{"compound": "Al4 F9 K3 O8 P2", "space_group": "P2_1/m", "method": "r2SCAN shifted to the HSE06 gap", "direct absorption onset at α = 1 μm⁻¹ [eV]": 9.04, "calculated absorption onset energy minus bandgap [eV]": 1.49, "direct absorption onset at α = 10 μm⁻¹ [eV]": 9.77, "coefficient of direct absorption for 589 nm light [per μm]": 0.00, "limiting efficiency of a 0.5-micrometre-thick solar cell based on the direct absorption spectrum [%]": 0.0}
{"compound": "Cu3InO6", "space_group": "Cmmm", "method": "r2SCAN shifted to the HSE06 gap", "RI at 589 nm (along a)": 3.80, "n (E ∥ b, λ = 589 nm)": 4.08, "refractive index for 589 nm light polarised parallel to the c-axis": 3.89}